Within LDA, Cs₂NbCl₄I₂ in I4/mmm is found to have a density of states within about 0.4 eV of the Fermi level of 0.810 states/eV per atom.
Within PBEsol, a neutral V-on-Ir antisite in V7Ir in I4/mmm (32-atom cell) is found to have a density of states within about 0.4 eV of the Fermi level of 1.154 states/eV per atom.
The (101) surface of Mo4Rh5Zn in P4/mmm (8.1 Å film) was studied in PBEsol, where its work function equals 4.35 eV.
The (001) surface of Rb2CdO2 in Pbcn (12.6 Å film) was studied in PBEsol, where its electron affinity equals 1.70 eV.
SnZrPtSTe₄Se in Cm was studied in PBEsol, where its bulk modulus equals 37 GPa.
Within HISS, a neutral Ni-on-Pt antisite defect (NiPt) (next to 12 Pt) in Pt₃Ni in P6̄m2 (supercell size: 36 atoms) is found to have a density of states within about 0.4 eV of the Fermi level of 0.416 states/eV per atom, a spin polarisation near the Fermi level of -15.10 %, a net spin moment of the cell of 20.13 μB and a largest spin moment on one atom of 1.430 μB.
The (100) surface of Ga₃Al₂N₂P₃ in I4̄m2 (thickness t = 7.2 Å) was studied in r²SCAN, where its ionization energy equals 5.00 eV.
Within r²SCAN+D3(BJ), the (11-20) surface of LiNbO2 in R3m (7.2 Å film) is found to have an ionization energy of 3.22 eV.
Within r²SCAN, a Zr atom occupying a Ti lattice site (ZrTi) in TiSi₂ in P3₂12 (site fraction 1/9) is found to have a substitution energy of 0.37 eV.
MgCdZnTe3 in C2 was studied in WC, where its calculated band gap equals 1.21 eV.
Within HSE06, a Se atom occupying a Te lattice site (SeTe) in La₄SbAs₂Te in P2/m (site fraction 1/4) is found to have a density of states within about 0.4 eV of the Fermi level of 0.254 states/eV per atom.
Within r²SCAN, the (010) surface of InBiS₂ in C2/m (thickness t = 9.3 Å) is found to have an electron affinity of 4.68 eV.